DFT results

1. SiH₃SiH₂ on Co/Si-terminated CoSi(100): optB88-vdW//rev-vdW-DF2 (remark: the same calculation in rev-vdW-DF2 missed its lab check) formation energy with SiH₄(g) and H₂(g) as reference states -2.12 eV